We ran r2SCAN meta-GGA on cubic Cu$_4$ZnIn (F-43m, No. 216) and found that its ΔE$_f$ is 0.00 eV atom⁻¹. We ran r2SCAN meta-GGA on tetragonal Ba$_2$RhO$_4$ (I4$_1$/acd, No. 142) and found that its ΔE$_f$ is -2.15 eV atom⁻¹. We ran r2SCAN meta-GGA on tetragonal Li$_2$SrHfF$_8$ (I-4, No. 82) and found that its ΔE$_f$ is -3.85 eV atom⁻¹. We ran r2SCAN meta-GGA on rhombohedral RbSb(AsO$_4$)$_2$ (R-3, No. 148) and found that its ΔE$_f$ is -1.53 eV atom⁻¹. When C13H20O6S (P-1) is calculated with r2SCAN+rVV10, the ΔE$_f$ is -0.39 eV atom⁻¹. When cubic CsAg$_3$HfS$_4$ (P-43m, No. 215) is calculated with r2SCAN+rVV10, the ΔE$_f$ is -0.86 eV atom⁻¹. We ran r2SCAN meta-GGA on orthorhombic ScAuGa$_2$ (Cmcm, No. 63) and found that its ΔE$_f$ is -0.62 eV atom⁻¹. We ran r2SCAN+U on monoclinic Mg$_2$TiTa$_2$O$_8$ (C2/c, No. 15) and found that its ΔE$_f$ is -3.10 eV atom⁻¹. We ran r2SCAN+rVV10 on orthorhombic Cs$_2$ZrAg$_2$Po$_4$ (C222, No. 21) and found that its ΔE$_f$ is -0.72 eV atom⁻¹. We ran r2SCAN+rVV10 on orthorhombic K$_2$TlCaBr$_5$ (Cmc2$_1$, No. 36) and found that its ΔE$_f$ is -1.81 eV atom⁻¹. We ran r2SCAN meta-GGA on tetragonal ZrZn$_2$Al$_5$ (I4/mmm, No. 139) and found that its ΔE$_f$ is -0.17 eV atom⁻¹. We ran r2SCAN meta-GGA on Cs2Be3Se4 (Ibam) and found that its ΔE$_f$ is -1.12 eV atom⁻¹. When tetragonal Sc$_3$Ni$_2$Al (P4/mmm, No. 123) is calculated with r2SCAN meta-GGA, the ΔE$_f$ is -0.47 eV atom⁻¹. We ran r2SCAN+U on orthorhombic Ce$_3$O$_4$Br (Cmcm, No. 63) and found that its ΔE$_f$ is -3.61 eV atom⁻¹. When hexagonal Sc$_2$AgAl$_3$ (P-6m2, No. 187) is calculated with r2SCAN meta-GGA, the ΔE$_f$ is -0.43 eV atom⁻¹. When tetragonal WPt$_{14}$Cu (P4/mmm, No. 123) is calculated with r2SCAN meta-GGA, the ΔE$_f$ is -0.13 eV atom⁻¹. When Tl2TeS3 (Pnma) is calculated with r2SCAN+rVV10, the ΔE$_f$ is -0.28 eV atom⁻¹. We ran r2SCAN meta-GGA on ScMg2 (P6/mmm) and found that its ΔE$_f$ is -0.01 eV atom⁻¹. We ran r2SCAN meta-GGA on tetragonal SrMnSn (P4/nmm, No. 129) and found that its ΔE$_f$ is -0.54 eV atom⁻¹. We ran r2SCAN meta-GGA on monoclinic NaZn$_3$(H$_2$AsO$_4$)(AsO$_4$)$_2$ (C2/c, No. 15) and found that its ΔE$_f$ is -1.51 eV atom⁻¹. We ran r2SCAN meta-GGA on tetragonal Sr$_2$CaAu$_4$Sn$_3$ (P-4m2, No. 115) and found that its ΔE$_f$ is -0.67 eV atom⁻¹. When monoclinic C$_{13}$H$_{18}$BF$_4$NO$_2$ (P2$_1$, No. 4) is calculated with r2SCAN+rVV10, the ΔE$_f$ is -0.61 eV atom⁻¹. We ran r2SCAN+rVV10 on C10H6N4O5Zn (P-1) and found that its ΔE$_f$ is -0.42 eV atom⁻¹. When C18H21N (P-1) is calculated with r2SCAN+rVV10, the ΔE$_f$ is -0.05 eV atom⁻¹. We ran r2SCAN+U on CaCu(AsO4)(OH) (P212121) and found that its ΔE$_f$ is -1.85 eV atom⁻¹. We ran r2SCAN meta-GGA on Sr4Ir3C5 (C2/m) and found that its ΔE$_f$ is -0.23 eV atom⁻¹. When Ti5Mo (P-1) is calculated with r2SCAN meta-GGA, the ΔE$_f$ is -0.01 eV atom⁻¹. We ran r2SCAN meta-GGA on orthorhombic NiCuIn$_3$ (Imma, No. 74) and found that its ΔE$_f$ is -0.09 eV atom⁻¹. When CaCuO2 (Cmmm) is calculated with r2SCAN+U, the ΔE$_f$ is -1.98 eV atom⁻¹. When CuFeBr4 (I-4) is calculated with r2SCAN+U+rVV10, the ΔE$_f$ is -0.56 eV atom⁻¹. When Fe4RhPt (Cmmm) is calculated with r2SCAN meta-GGA, the ΔE$_f$ is -0.21 eV atom⁻¹. When monoclinic BaNp$_2$F$_8$ (C2/m, No. 12) is calculated with r2SCAN+U, the ΔE$_f$ is -4.17 eV atom⁻¹.